Computed values

An Ag substitutional on Hf (Ag<sub>Hf</sub>) in monoclinic hafnium oxide (space group P2<sub>1</sub>/c) (net spin 1 μB at charge -2 and 0 μB at charge -3) was studied in hybrid DFT (HSE06) (remark: such energies were too low in their lab check), where its vertical emission energy for radiative electron capture at charge state -2 equals 1.47 eV and its Franck-Condon photoionization energy for electron release from charge -3 equals 3.85 eV.